DFT results

Ir6TaZn (space group Fm-3m) | DFT-PBE | crystal density 19.62 g/cm3 | formation energy ΔEcp relative to the most competing phases 104 meV atom⁻¹ | E_coh 6.94 eV/atom | density of states at the Fermi level 0.82 per eV per atom
Cl6K2LiMo (space group R3) | r2SCAN+U+rVV10 | crystal density 2.63 g/cm3 | formation energy ΔEcp relative to the most competing phases 38 meV atom⁻¹